Simulation summary

## amorphous InGaZnO4, O atom (bonded to 1 In, 2 Ga and 1 Zn; 3.85 Å from the defect) at an O vacancy holding one H (charge +1; as H on metal; the missing O was bonded to 1 In, 1 Ga and 2 Zn; nearest metals Zn at 2.1 Å, Ga at 2.1 Å, In at 2.1 Å, Zn at 2.3 Å and Zn at 3.3 Å)
LAK on r2SCAN geometries results
remark: such values missed their lab check; a learned potential made the glass
quadrupole coupling C_Q of ¹⁷O: -1.70 MHz

## wurtzite AlN doped with 16.7% Gd on the cation sites, (0001) film at +1% biaxial strain, one quasi-random Al40Gd8N48 cell, uniform polarization reversal through the layered hexagonal structure
DFT (PBEsol) results
remark: not checked against measurements
switching barrier: 325.4 meV per formula unit
energy of the reversed state relative to the start, with the dopants left in place: 5.3 meV per formula unit

## diamond-cubic germanium, H_i defect, charge +1
DFT (PBEsol) results
remark: the host's gap nearly or wholly closes in this functional; rough, as an atom is too loosely held to be harmonic
stretching force constant between H and Ge (the 2 nearest Ge): 5.7 eV/Å²
stretching force constant between H and Ge (the 3rd to 8th nearest Ge): 0.3 eV/Å²

## cyclo[CH(CH2CH3)CH2CH2CH2CH2]* on Ir(111)
RPBE//rev-vdW-DF2 results
remark: the same calculation in rev-vdW-DF2 missed its lab check
adsorption energy (negative if bound): 0.50 eV
formation energy (against CH4(g) and H2(g)): 6.17 eV

## gas-phase abstraction Pt(acac)2 + OH → Pt(CH3C(O)CHC(CH2)O)(acac) + H2O, acac: acetylacetonate
PW6B95-D3(BJ)//ωB97X-D3(BJ) results
remark: the same calculation in ωB97M-V missed its lab check on transition metals' reaction enthalpies
reaction enthalpy at 298 K: -99.8 kJ/mol

## Zn at the Σ11 (332) symmetric tilt grain boundary about [1-10] in bcc Mo, one solute atom per 0.93 nm²
r2SCAN meta-GGA results
remark: this method missed its lab check
segregation energy from a substitutional site in bulk Mo (negative if bound) (most stable site): -0.66 eV

## hydroxylated monoclinic HfO2(-111), with 2.3 terminal OH and 2.3 bridging OH per nm², Hf atom (in C6H15HfN2; bonded to 2 N and C, and to 2 O of the surface) of the adsorbed product of the step O-Hf(NEtMe)3* → O-Hf(NEtMe)(NMeCHMe)* + HNEtMe (earlier: Hf(NEtMe)4 binds at O-H and loses NEtMe as HNEtMe), coverage 0.76 per nm²
PBEsol ΔSCF on r2SCAN+rVV10 geometries results
remark: not checked against measurements; the product may have lower forms; less sure for a transition metal in a compound
core-level Hf 4f7/2 binding-energy shift (relative to Hf bonded to 4 N in gaseous Hf(NEtMe)4): 0.32 eV

## Rh(CH3)Cl2* fragmentation step giving RhCl2* + CH3* on a RhAl(110) slab with an Al/Rh mixed termination
harmonic transition-state theory on optB88-vdW//rev-vdW-DF2 results
remark: the same calculation in rev-vdW-DF2 missed its lab check on barriers
log10 of the forward rate constant in s⁻¹ (200 °C): 5.4
log10 of the forward rate constant in s⁻¹ (300 °C): 6.6
log10 of the forward rate constant in s⁻¹ (400 °C): 7.5
log10 of the backward rate constant in s⁻¹ (300 °C, per site at unit coverages): 4.8

## zinc-blende silicon carbide, Mo_C defect
DD-RSH-CAM results
remark: less sure for a partly filled d or f shell
transition level above valence band (+2/+1): 1.33 eV
transition level below conduction band (+2/+1): 1.11 eV
transition level above valence band (+1/0): 1.93 eV
transition level below conduction band (+1/0): 0.51 eV

## non-crystalline SiO2 with 4.1 surface OH groups per square nanometer, reaction O-H* + Ta(NtBu)(NMe2)3 → O-Ta(NHtBu)(NMe2)3* (Ta(NtBu)(NMe2)3 = (tert-butylimido)tris(dimethylamido)tantalum), 1.45 nm² cell
HSE06-D3(BJ)//r2SCAN+rVV10 results
remark: not checked against measurements; one patch of a glass that a learned potential made; the reference surface relaxed to a lower form; the slab has a lower form
reaction energy (from the separated reactants to the adsorbed products): -2.48 eV

## neutral V atom interacting with a neutral Nb atom in vacuum, lowest electronic state found, positive if the Nb end is positive
scalar-relativistic r2SCAN results
dipole moment (1.2 Å apart): 0.18 D
dipole moment (1.3 Å apart): -0.07 D
dipole moment (1.4 Å apart): -0.22 D
dipole moment (1.5 Å apart): -0.17 D
dipole moment (1.6 Å apart): 0.00 D
dipole moment (1.8 Å apart): 0.07 D

## Si(100)-(2×1):H with one H per dimer atom, reaction Si-H* + Ru(EtCp)(dmpd) → Si-Ru(dmpd)* + EtCpH (with further changes of bonds; Ru(EtCp)(dmpd) = (2,4-dimethylpentadienyl)(ethylcyclopentadienyl)ruthenium), 1.18 nm² cell
HSE06-D3(BJ)//r2SCAN+rVV10 results
remark: r2SCAN+rVV10 missed its lab check on barriers; a lower path may exist; crowded by its periodic images; the saddle covers only part of the step
activation barrier (from the adsorbed state): 1.77 eV

## reaction Al(acac)(CH3)2* → Al(acac)(CH3)* + CH3* on Al/Sc-terminated Al3Sc(111), acac: acetylacetonate
harmonic transition-state theory on r2SCAN+rVV10//rev-vdW-DF2 results
remark: the same calculation in rev-vdW-DF2 missed its lab check on barriers
log10 of the forward rate constant in s⁻¹ (200 °C): 3.2
log10 of the forward rate constant in s⁻¹ (300 °C): 5.1
log10 of the forward rate constant in s⁻¹ (400 °C): 6.4
log10 of the backward rate constant in s⁻¹ (300 °C, per site at unit coverages): 4.3
log10 of the reaction probability per collision from the gas (300 °C): -1.1

## the reaction Ta(Cp)* → Ta* + (Cp)* on N-terminated ε-TaN(10-11)
rev-vdW-DF2 results
remark: this method puts whole depositions too far uphill
reaction energy (each species adsorbed separately): 1.32 eV

## Al/Ni-terminated NiAl(110) with adsorbed AlClI2
detailed balance with unit sticking on rev-vdW-DF2 results
remark: this method missed its lab check on binding energies; a pose with a barely broken bond is lower; some starts fell apart, so it may be short-lived
log10 of the desorption rate constant in s⁻¹ (200 °C): -2.8
log10 of the desorption rate constant in s⁻¹ (300 °C): 0.6
log10 of the desorption rate constant in s⁻¹ (400 °C): 3.0

## nonpolar o-phase (Pbcn) Hf0.5Zr0.5O2 (010) film with 6 layers of metal ions and vacuum on both sides, indexed on a 4.9 × 5.7 × 5.2 Å cell, Hf and Zr in alternate planes, with 1 H2O taken up on each face per 26 Å² cell
HSE06 on r2SCAN+rVV10 geometries results
remark: the same calculation in r2SCAN+rVV10 missed its lab check; it may have no barrier to the lower form; only metastable
surface energy (mean of both faces, relative to the crystal and free H2O at 0 K): 0.57 J/m2
energy change from the bare film (per H2O taken up, negative if favorable): -1.215 eV